{"compound": "BaCaSeTe", "space_group": "Cm, #8", "method": "HSE06", "total-energy difference E − E(ordered R3m) [meV atom⁻¹]": 11.02}
{"compound": "magnesium cadmium zinc sulfide (Mg2CdZnS4)", "space_group": "Cm, #8", "system": "ordered Cm structure", "method": "PBEsol", "remark": "doubtful: it relaxed to a cell whose proportions differ from the given one's by over 8%", "total-energy difference E − E(ordered R3m) [meV atom⁻¹]": -10.26}
{"compound": "Ga3AlN3P", "space_group": "R3m, #160", "system": "Cm atomic arrangement with 50% mixed pairs", "method": "r²SCAN", "total-energy difference E − E(ordered R3m) [meV atom⁻¹]": 0.002}
{"compound": "Ti2Ta2Ru2Co3Ni3", "space_group": "P1", "method": "HSE06", "remark": "doubtful: it includes the strain energy of another functional's geometry", "total-energy difference E − E(ordered R3m) [meV atom⁻¹]": -11.94}
{"compound": "Bi3SbTe6", "space_group": "R-3m", "system": "R-3m order with 0% unlike pairs", "method": "GFN1-xTB (tight binding)", "total-energy difference E − E(ordered R3m) [meV atom⁻¹]": 21.41}
{"compound": "Ag3NbSeTe3", "space_group": "R3m, #160", "system": "Cm atomic arrangement with 50% mixed pairs", "method": "MACE-MPA-0 (machine-learned potential)", "total-energy difference E − E(ordered R3m) [meV atom⁻¹]": 0.000}
{"compound": "mercury zinc selenide (HgZnSe2)", "space_group": "Cm, #8", "system": "Pm atomic arrangement with 50% mixed pairs", "method": "Stillinger-Weber (force field)", "total-energy difference E − E(ordered R3m) [meV atom⁻¹]": 0.013}
{"compound": "Pb7Se3Te4", "space_group": "R-3m, #166", "system": "R-3m atomic arrangement with 14% mixed pairs", "method": "PBEsol", "total-energy difference E − E(ordered R3m) [meV atom⁻¹]": 0.525}
{"compound": "RaSrSTe", "space_group": "P2_1/m, #11", "system": "Pm atomic arrangement with 50% mixed pairs", "method": "PET-MAD-S 1.6 (machine-learned potential)", "total-energy difference E − E(ordered R3m) [meV atom⁻¹]": -6.366}
{"compound": "TaTi3V6W2", "space_group": "R-3m", "system": "R-3m order with 12% unlike pairs", "method": "SevenNet-l3i5 (machine-learned potential)", "total-energy difference E − E(ordered R3m) [meV atom⁻¹]": -4.773}
{"compound": "silver indium selenide (AgInSe2)", "space_group": "R3m, #160", "system": "Pm atomic arrangement with 50% mixed pairs", "method": "HSE06", "remark": "doubtful: it includes the strain energy of another functional's geometry", "total-energy difference E − E(ordered R3m) [meV atom⁻¹]": -0.066}